Simulation summary

Crystal, Space group, System, Theory, Remark, ¹⁷O A-tensor eigenvalue of smallest magnitude [MHz], ¹⁷O A-tensor eigenvalue of intermediate magnitude [MHz], ¹⁷O principal hyperfine coupling constant (largest in magnitude) [MHz], A_iso^core(¹⁷O) [MHz]
α-quartz SiO2, P3221, "N on O's site, charge +1, spin 1, about C1 symmetry, nucleus: O with 2 Si at 1.59 to 1.64 Å, 2.6 Å from the atom with the most spin", HSE, "HSE06, which gave the structure, may spread the hole too far", 0.08, -1.23, -16.8, 4.73
monoclinic hafnium oxide, -, "pair made of substitutional Mg on the Hf site and a H interstitial defect, charge 0, spin 1/2, about C1 symmetry, nucleus: O with 2 Hf at 2.06 to 2.10 Å and 1 O at 2.34 Å, with the most spin", HSE, this charge is never the stable one, 62.1, 64.0, -263, 93.1